Computed values

| crystal | space group | functional | mean atomic volume [Å³/atom] |
|---|---|---|---|
| NaBaLaWO6 | No. 216 | DFT-HSE06 | 15.6 |